## (O2)_i in amorphous In–Ga–Zn–O (In:Ga:Zn = 5:1:6), charge -2, as a peroxide ion, with O bonded to Zn at 2.07 Å, In at 2.29 Å, Zn at 2.44 Å, and O bonded to In at 2.15 Å, In at 2.23 Å, In at 2.56 Å
r²SCAN results
remark: a learned potential made the glass
interatomic distance in the O–O bond: 1.517 Å
ω_max of the defect (harmonic, host fixed): 840 cm^-1
average partial charge of that oxygen from Bader analysis: -0.72 e

## MgPd5P [P4/mmm], r2SCAN structure
PBEsol results
average Fermi velocity: 6.00 ×10⁵ m/s

## the reaction TiI* + H* → Ti* + HI* on Al-terminated Al3Ti(110)
rev-vdW-DF2 results
r(Ti···I) of the scissile bond in the transition structure: 4.70 Å
I–H distance in the transition state, forming bond: 1.71 Å
imaginary frequency of the transition state (magnitude, rigid slab): 13 cm^-1
q_ads(TS), net Bader charge: 0.35 e
zero-point vibrational energy correction to the forward reaction barrier: -0.06 eV

## TS of the silylation MoOCl4(g) + SiH2Cl2(g) → MoO(SiHCl2)Cl3(g) + HCl(g), via the spin-singlet route
ωB97X-V results
r_Mo–Cl (breaking bond): 2.66 Å
Mayer bond order of the breaking Mo–Cl bond: 0.58
r_H–Si (breaking bond): 1.76 Å
Mayer bond order of the breaking H–Si bond: 0.33
Mo···Si separation in the nascent bond: 2.89 Å
MBO of the forming Mo–Si bond: 0.50

## F* on N/Ti-terminated TiN(100)
rev-vdW-DF2 results
d_min(F–Ti), adsorbate F to surface Ti: 1.83 Å

## SiCl2 adsorbate on the (101) surface of α-cristobalite SiO2 bearing 2.4 Me3SiO– and 2.4 OH groups per nm², undissociated, 0.61 molecules/nm²
HSE06-D3//r2SCAN+rVV10 results
remark: not checked against measurements; distant slab atoms move, so it may depend on the cell's size; one of several forms of this termination; at best metastable, as a reacted form is lower in r2SCAN+rVV10
binding energy to the surface (negative if bound): -0.89 eV

## hexagonal SiC [P63mc, #186], 4H, (0001)[1-100] shear, all other stress components relaxed
r²SCAN results
E_strain at shear strain γ = 1.4%: 1.1 meV atom⁻¹
E_strain at shear strain γ = 3.5%: 6.8 meV atom⁻¹
E_strain at shear strain γ = 7%: 27.0 meV atom⁻¹
E_strain at shear strain γ = 10.5%: 60.2 meV atom⁻¹
E_strain at shear strain γ = 14%: 105.1 meV atom⁻¹
E_strain at shear strain γ = 17.5%: 160.6 meV atom⁻¹

## amorphous InGaZnO4, Ga atom (bonded to 4 O; 3.96 Å from the defect) at interstitial H (charge -1; as a hydroxyl; nearest metals Zn at 2.5 Å, Ga at 2.7 Å, Zn at 2.7 Å, In at 2.8 Å and Zn at 2.8 Å)
r²SCAN results
remark: such values missed their lab check; a learned potential made the glass; metals trap two of the electrons, and in HSE06 such forms are almost never as stable as charge +1; includes a lasting rearrangement of the glass
⁷¹Ga quadrupole coupling C_Q (eQV_zz/h): 16.9 MHz
EFG tensor asymmetry: 0.83